First-principles data

According to r2SCAN+D4, the bismuth mercury telluride Bi2Hg6Te9 in Cm, no. 8 has a computed minimum direct band gap of 0.68 eV.
At the r2SCAN+rVV10 level, ZrNS in P-3m1, no. 164 shows a V/N of 15.8 Å3/atom.
According to DFT-PBEsol, the iron cobalt nickel phosphide Fe3Co2Ni9P7 in P-6, no. 174 has a V/N of 10.8 Å3/atom.
According to r2SCANh, the potassium actinium telluride KAcTe2 in Fm-3m, no. 225 has a magnetization M of 0.00 μB per atom.
According to r2SCANh, the titanium fluoride Ti7F27 in C2, no. 5 has a maximum local magnetic moment of 0.71 μ_B and a magnetic polarization J of 0.02 T.
According to DFT-r2SCAN, the calcium magnesium nitride CaMg5N4 in R3m, no. 160 has an E_form of -0.88 eV atom⁻¹.
At the r2SCAN, of the electrons alone level, Bi2AcO4Cl in P4/mmm, no. 123 shows a refr. index of 2.281 and a n_max − n_min of 0.202.
At the DFT-r2SCAN level, intermetallic Ta2RhIrSn2 in Pmma, no. 51 shows a mass density of 14.36 g cm⁻³, an energy above the lowest-energy combination of other phases of 333 meV/atom, a cohesive energy per atom of 6.03 eV atom⁻¹ and a Fermi-level density of states of 0.60 per eV per atom.